Simulation summary

Within DFT-HSE06, a (110)-oriented surface of wolframite-type zinc molybdenum oxide (7.2 Å thick film) is found to have an ionization potential (IP) of 9.04 eV.